Simulation summary

Within r2SCAN, Cd5Se5TeZn in Pmm2, orthorhombic is found to have a cell length a of 4.320 Å, a unit cell dimension b of 4.340 Å and a unit-cell parameter c of 18.42 Å.
OPbS in P2_13, cubic was studied in SevenNet-0 (machine-learned potential), where its bulk elastic modulus equals 64 GPa.
The (100) facet of B2CLu in Pbam, orthorhombic (13.3 Å film) was studied in LDA, where its workfunction equals 3.64 eV.
Neutral Sn_Ni (next to 6 Sn and 3 Y) in NiSnY in P31m, trigonal (27-atom cell) was studied in HSE06, where its density of states N(E) averaged over approximately EF ± 0.4 eV equals 0.274 states/eV per atom.
Mo3V in Immm, orthorhombic was studied in PBEsol, where its volume per atom equals 14.7 Å^3/atom.
The (10-10) facet of GaLaPd2 in P6_3/mmc, hexagonal (11.4 Å film) was studied in r2SCAN, where its workfunction equals 3.32 eV.
Within SOGGA, Au_Ni in Al4NiPt2Ru in I4/mmm, tetragonal (1 in 4) is found to have a density of states N(E) averaged over approximately EF ± 0.4 eV of 0.332 states/eV per atom.
Neutral Va_F (site 3 of 3) in CaCoF5 in C2/c, monoclinic (28-atom cell) was studied in r2SCAN (remark: not the ground state), where its calculated maximum gap around the Fermi energy equals 0.794 eV and its calculated highest occupied to lowest unoccupied eigenvalue gap equals 0.019 eV.